{"compound": "Sr2RuGa", "space_group": "R3m", "system": "-1.5% biaxial strain in the (0001) plane", "method": "r2SCAN meta-GGA", "volume [Å3/atom]": 32.3}
{"compound": "TiNbCSi", "space_group": "#25", "method": "HSE06 hybrid DFT", "calculated energy band gap [eV]": 0.00}